| Compound | System | Theory | Remark | Energy of the transition state less that on the clean surface, both relative to the gas [eV] |
|---|---|---|---|---|
| reaction AlI3* → AlI2* + I* on Al-terminated θ-CuAl2(001) precovered with 2.2 Me-amd per nm² | 1.83 nm² cell, Me-amd: N,N'-dimethylacetamidinate | rev-vdW-DF2 | this method missed its lab check on clean surfaces' barriers; the layer has a lower arrangement that the search missed; the layer rearranges into a higher form than its reference, and a lower one may exist; the clean surface's value is doubtful; the clean surface's cell may differ in width | -0.06 |
| reaction Si3H8* → SiH3SiH2* + SiH3* on Si-terminated PtSi(011) (axes b < a < c) precovered with 3.8 CH2CHCH2 per nm² | slab cell with a surface area of 1.58 nm² | RPBE//rev-vdW-DF2 | the layer rearranges into a higher form than its reference, and a lower one may exist; a lower path, on which other bonds change too, may exist; the clean surface was searched harder than the layer | 1.95 |